compound	case	theory	remark	adsorption energy (negative if bound) [eV]
Zr(NMe2)4 adsorbed on Si(100)-(2×1), with one Cl on each dimer atom	molecular adsorbate, areal density 0.85 nm⁻²	HSE06-D3//r²SCAN+rVV10	not checked against measurements; the gap nearly closes, so it's sensitive to the cell and method; at best metastable, as a reacted form is lower in r2SCAN+rVV10	-0.67